First-principles data

LAK on r2SCAN geometries run on a-In–Ga–Zn–O with cation ratio In:Ga:Zn = 2:3:1, O atom (bonded to 2 In and 1 Ga; 3.25 Å from the defect) at an O vacancy holding one H (charge +1; as H on metal; the missing O was bonded to 1 In, 1 Ga and 1 Zn; nearest metals In at 1.7 Å, Zn at 2.1 Å, Ga at 2.4 Å, In at 3.2 Å and In at 3.4 Å) (remark: such values missed their lab check; a learned potential made the glass; includes a lasting rearrangement of the glass) finished: quadrupole coupling C_Q of ¹⁷O = 3.38 MHz
r2SCAN with semicore states run on amorphous-phase Ga2O3, O atom (bonded to 3 Ga at 1.88 to 1.96 Å), defect-free, quenched sample 8 (remark: such values missed their lab check; a learned potential made the glass) finished: quadrupole coupling C_Q of ¹⁷O = 3.25 MHz
LAK on r2SCAN geometries run on amorphous In-Zn oxide (In:Zn = 5:1), O atom (bonded to 3 In; 3.54 Å from the defect) at an O vacancy (charge +2; the missing O was bonded to 4 In; nearest metals In at 2.3 Å, In at 2.7 Å, In at 2.7 Å, In at 2.8 Å and In at 3.4 Å) (remark: such values missed their lab check; a learned potential made the glass) finished: quadrupole coupling C_Q of ¹⁷O = 3.87 MHz
r2SCAN with semicore states run on a-In–Ga–Zn–O with cation ratio In:Ga:Zn = 1:3:6, O atom (bonded to 1 Ga and 3 Zn at 1.83 to 2.22 Å), defect-free, quenched sample 8 (remark: such values missed their lab check; a learned potential made the glass) finished: quadrupole coupling C_Q of ¹⁷O = 3.31 MHz
HSE06 on r2SCAN geometries run on a-In–Ga–Zn–O with cation ratio In:Ga:Zn = 5:1:3, O atom (bonded to 4 In; 3.45 Å from the defect) at an O vacancy with one H 2.4 Å away (charge -1; as H on metal; the missing O was bonded to 2 In, 1 Ga and 1 Zn; the metals nearest to the vacant site are In at 1.5 Å, In at 1.8 Å, Zn at 2.6 Å, Ga at 2.9 Å and Zn at 3.7 Å) (remark: such values missed their lab check; a learned potential made the glass; it may ionize in a larger cell; metals trap two of the electrons, and in HSE06 such forms are almost never as stable as charge +1) finished: quadrupole coupling C_Q of ¹⁷O = -1.21 MHz
r2SCAN run on a-In–Ga–Zn–O with cation ratio In:Ga:Zn = 3:2:1, O atom (bonded to 1 In, 1 Ga and 2 Zn; 2.82 Å from the defect) at an O vacancy (charge +2; the missing O was bonded to 1 In, 1 Ga and 2 Zn; nearest metals Ga at 2.3 Å, Zn at 2.3 Å, Zn at 2.5 Å, In at 2.6 Å and Zn at 3.1 Å) (remark: such values missed their lab check; a learned potential made the glass) finished: quadrupole coupling C_Q of ¹⁷O = -2.65 MHz, field-gradient asymmetry η = 0.58
LAK on r2SCAN geometries run on Ga-Zn-O in the amorphous phase (Ga:Zn at. ratio 5:1), O atom (bonded to 2 Ga and 1 Zn; 3.31 Å from the defect) at interstitial H (charge -1; as H on metal; nearest metals Ga at 1.6 Å, Zn at 1.9 Å, Ga at 3.0 Å, Ga at 3.2 Å and Ga at 3.2 Å) (remark: such values missed their lab check; a learned potential made the glass; usually not the lowest form at this charge) finished: quadrupole coupling C_Q of ¹⁷O = 5.40 MHz
LAK on r2SCAN geometries run on In-Ga-O in the amorphous phase (In:Ga at. ratio 1:2), O atom (bonded to 1 In and 3 Ga; to 2 In and 2 Ga without the defect; 3.95 Å from the defect) at an O vacancy (charge +2; the missing O was bonded to 2 In and 1 Ga; nearest metals In at 1.6 Å, Ga at 2.6 Å, In at 2.6 Å, Ga at 3.1 Å and Ga at 3.6 Å) (remark: such values missed their lab check; a learned potential made the glass; includes a lasting rearrangement of the glass; the sign means little, as η is near 1) finished: quadrupole coupling C_Q of ¹⁷O = 2.37 MHz